Simulation summary

harmonic transition-state theory on rev-vdW-DF2 predicts that the surface step OH_ads → H_ads + O_ads on tetragonal WSi2(112) (Si-terminated) with 14.5 O per nm² preadsorbed (1.24 nm² cell) (remark: this method missed its lab check on clean surfaces' barriers; the surface itself rearranges; the layer rearranges into a lower form than its reference; the layer rearranges into a higher form than its reference, and a lower one may exist; the layer has a lower arrangement that the search missed; may include a further rebuilding of the surface) has a log10(k_rev/s⁻¹) at 300 °C, per site at unit coverages of -4.2.
r2SCAN+rVV10 gives monoclinic (P21/c) HfO2 with Be on 3.12% of the cation sites and compensating vacancies on 1.56% of the O sites (clamped to the polar phase's (111) plane at -2% biaxial strain, in its own lowest orientation, one quasi-random Hf31BeO63 cell) (remark: the monoclinic phase is strongly distorted) a ⟨Z*⟩ of Be of 1.99 e, a ⟨Z*⟩ of Hf of 5.14 e and a ⟨Z*⟩ of O of -2.56 e.
r2SCAN+rVV10 predicts that one H2 molecule in amorphous GeSe2 (at one cell's bottleneck, centred 2.21 Å from the nearest atom of the undisturbed glass, closest contact H to Se 2.72 Å, at the transition state) (remark: a learned potential made the glass) has a highest harmonic frequency from the guest-only partial Hessian of 4320 cm-1, a harmonic wavenumber ν̃ of the 2nd highest guest mode in a rigid glass matrix of 540 cm-1, a harmonic vibrational frequency of the guest's 3rd highest mode with the glass atoms frozen of 390 cm-1, a 4th highest harmonic normal-mode frequency of the gas species with the glass network fixed of 260 cm-1 and a 5th highest harmonic normal-mode frequency of the gas species with the glass network fixed of 120 cm-1.
PBEsol on r2SCAN geometries gives dissolved Ag in Ni2Al3 [P-3m1] (rich limits set by the pure elements or spontaneous vacancies, ignoring other compounds) (remark: the same calculation in r2SCAN missed its lab check; this route is in doubt) an activation energy for Ni-vacancy-mediated diffusion at equilibrium under Ni-rich conditions, referenced to the most stable site of 5.72 eV, an equilibrium activation energy for diffusion by the Al vacancy mechanism, relative to its most stable site (Ni-rich limit) of 2.75 eV, an equilibrium activation energy for diffusion by the Ni vacancy mechanism, relative to its most stable site (Al-rich limit) of 3.12 eV and an activation energy for Al-vacancy-mediated diffusion at equilibrium under Al-rich conditions, referenced to the most stable site of 5.32 eV.
ωB97M-V/SMD//B3LYP-D4 predicts that the aqueous cleavage of the Si-Ge bond of SiH-Ge at a corner of a ten-atom cage cut from silicon and capped with H, as on a (111) face, with Si elsewhere (a cluster model of SiGe) by HF (3 further explicit waters, etchant at 1 mol/L, associative path) (remark: this method missed its lab check; rough, as its top isn't a saddle; ωB97M-V's barriers for Ge and SiGe are far above those from measured etch rates) has a ΔG‡(25 °C, largest rise from reactants or any earlier minimum) of 111.9 kJ/mol, a lg(k/s⁻¹) per bond from Eyring theory at 25 °C and c(etchant) = 1 mol/L of -6.8 and a decimal logarithm of the second-order Eyring rate coefficient per bond in dm³ mol⁻¹ s⁻¹ at 25 °C and infinite dilution of -6.8.
r2SCAN+rVV10 predicts that Nb_4 on α-Al2O3(0001) with 15.3 μ-OH per nm² (hydroxylated surface) (remark: this method missed its lab check; reactions weren't searched for, so a lower one may exist) has a relative energy of the surface-bond-cleaving geometry versus the lowest-lying intact geometry of -1.57 eV.
PBEsol on HSE06 geometries gives Zr on C's site in C [Fd-3m] (charge -1, spin 1/2, about D2d symmetry, nucleus: C with 4 C at 1.54 to 1.55 Å, 4.37 Å from the atom with the most spin, mean of 8 alike) an isotropic HFCC for ¹³C of 8.55 MHz, a dipolar ¹³C hyperfine coupling constant T (A∥ = a_iso + 2T) of 0.42 MHz and a N↑ − N↓ in the atom's Voronoi cell of 0.005 electrons.
HSE06 gives H_i near SiO2 on polar-face 4H-SiC (model 3) (5.0 Å into the amorphous SiO2 from interface 1, the Si face, (0001), of 4H-SiC against SiO2, bonded to 1 O at charge +1, bonded to 1 Si at charge -1) (remark: one site in one model; a metastable level; this method missed its lab check; includes rebonding) an offset ΔQ of the potential energy minima in the configuration coordinate diagram, 0/-1 of 7.9 amu^½ Å.